DFT results

## monoclinic CaB₂N₄H₁₆ (C2/m, no. 12)
rVV10 results
length of lattice vector a: 9.826 Å
b-axis length: 8.514 Å
lattice parameter c: 4.622 Å

## tetragonal TiWN (I4₁md, no. 109)
r2SCAN meta-GGA results
length of lattice vector a: 4.240 Å
lattice parameter c: 7.936 Å
theoretical density: 11.44 g/cm3
average nearest-neighbour interatomic distance: 2.091 Å
shortest interatomic contact: 2.089 Å

## PdTl6 (P4/mmm)
r2SCAN meta-GGA results
remark: doubtful: the k-mesh, or the interpolation on it, may be too coarse
length of lattice vector a: 4.753 Å
lattice parameter c: 8.650 Å

## orthorhombic FeCo₄Cu₃ (Pmmm, no. 47)
DFT (PBEsol) results
length of lattice vector a: 3.494 Å
b-axis length: 3.578 Å
lattice parameter c: 6.945 Å
theoretical density: 9.221 g/cm3
average nearest-neighbour interatomic distance: 2.459 Å
average distance d_avg from Fe to the 12 nearest atoms: 2.484 Å

## TiSnPt2Se8 (P-1), Sb substituting for Se (site 4 of 4), 1 in 16
r²SCAN+rVV10 results
length of lattice vector a: 3.702 Å
b-axis length: 6.599 Å
lattice parameter c: 11.77 Å
doped-site bond distance d_avg, averaged over the 3 nearest neighbours: 2.920 Å
relative variation of the volume per atom: 0.512 %

## orthorhombic WMoSeTe₃ (Pmm2, no. 25)
r²SCAN+rVV10 results
length of lattice vector a: 3.483 Å
b-axis length: 14.00 Å
lattice parameter c: 6.027 Å

## Ta2RuSi2 (C2/m), Al substituting for Si, 1 in 12
r2SCAN meta-GGA results
length of lattice vector a: 8.596 Å
b-axis length: 8.621 Å
lattice parameter c: 4.054 Å
doped-site bond distance d_avg, averaged over the 9 nearest neighbours: 2.624 Å
relative variation of the volume per atom: 0.563 %

## ScRh4Ga3 (R-3m), Pd substituting for Rh (8-fold site), 1 in 16
r2SCAN meta-GGA results
length of lattice vector a: 4.326 Å
lattice parameter c: 21.05 Å
doped-site bond distance d_avg, averaged over the 8 nearest neighbours: 2.656 Å
relative variation of the volume per atom: 0.446 %

## Ge13Si (R3), P substituting for Ge (site 1 of 5), 3.85% P
r2SCAN meta-GGA results
length of lattice vector a: 10.60 Å
lattice parameter c: 9.779 Å
doped-site bond distance d_avg, averaged over the 4 nearest neighbours: 2.412 Å
relative variation of the volume per atom: 0.198 %

## trigonal Zr₈Al₂C₃N₃ (P3̄m1, no. 164), O_C center (site 1 of 2), on 1 of 9 sublattice sites
r2SCAN meta-GGA results
length of lattice vector a: 3.289 Å
lattice parameter c: 25.05 Å
doped-site bond distance d_avg, averaged over the 6 nearest neighbours: 2.357 Å
relative variation of the volume per atom: -0.569 %

## TiMo₄S₈Se₂, two-dimensional crystal
DFT (PBEsol) results
length of lattice vector a: 3.186 Å
b-axis length: 13.96 Å
separation of the outermost nuclei along the surface normal: 3.321 Å

## rhombohedral CuHfNS (R3̄m, no. 166)
r2SCAN meta-GGA results
length of lattice vector a: 3.634 Å
lattice parameter c: 29.39 Å
theoretical density: 8.538 g/cm3
average nearest-neighbour interatomic distance: 2.233 Å
shortest interatomic contact: 2.140 Å